compound & space group & case & method & remark & result \\
\hline
Y3Ni8Ga & Cm & - & HISS & - & density of states within about 0.4 eV of the Fermi level 0.478 states/eV per atom \\
La8IrPt5 & I-4 & Hf substituting for La (next to 3 Pt), 6.25% Hf & r²SCAN & - & density of states within about 0.4 eV of the Fermi level 0.785 states/eV per atom \\
2H-barium nickelate & - & substitutional Ge on the Ni site (Ge$_{\mathrm{Ni}}$), 1 out of 6 & DD-r²SCANH & - & calculated widest gap near the Fermi level 3.628 eV; calculated gap between filled and empty levels 3.628 eV \\
Ti$_{5}$In$_{3}$ & P6$_{3}$/mcm & substitutional Mg on the In site (Mg$_{\mathrm{In}}$), 1 out of 12 & r²SCAN & - & lattice constant a 8.063 Å; lattice constant c 5.421 Å; mean distance from the doped site to its 11 nearest neighbours 2.927 Å; change in volume per atom -0.158 % \\
CaMg$_{6}$La & P$\bar{6}$m2 & neutral Mg antisite on the La site (Mg$_{\mathrm{La}}$), 48-atom supercell, referenced to the pure elements & r²SCAN & - & formation energy 0.46 eV \\
La$_{2}$FeAlO$_{6}$ & I4/m & neutral vacant Al site (Va$_{\mathrm{Al}}$), 40 atoms per supercell & GGA-PBEsol & not the ground state & mean outward shift of the defect site's first shell of neighbours 0.210 Å; largest shift of a host atom 0.261 Å \\
Hg$_{3}$Se$_{2}$Cl$_{2}$ & I2$_{1}$3 & substitutional Bi on the Se site (Bi$_{\mathrm{Se}}$), 1 out of 8 & r²SCAN & doubtful: it includes the strain energy of another functional's geometry & substitution energy 1.46 eV \\
(110) SrCuGe surface & I4$_{1}$md & slab thickness = 4.6 Å & HSEsol & - & density of states within about 0.2 eV of the Fermi level 0.302 states/eV per atom \\
Ti3SiO8 & Immm & - & GGA-PBEsol & - & formation energy -3.02 eV per atom \\
A15 Ta$_{3}$Sn & - & substitutional Ir on the Sn site (Ir$_{\mathrm{Sn}}$), 1 out of 8 & r²SCAN & - & lattice constant a 5.274 Å; mean distance from the doped site to its 12 nearest neighbours 2.900 Å; change in volume per atom -1.075 % \\
CaRu6P4 & P-6m2 & - & r²SCAN & - & density of states within about 0.4 eV of the Fermi level 0.528 states/eV per atom \\
CoPdNi$_{4}$ & P3m1 & - & EAM (force field) & - & volume 11.8 Å³ per atom \\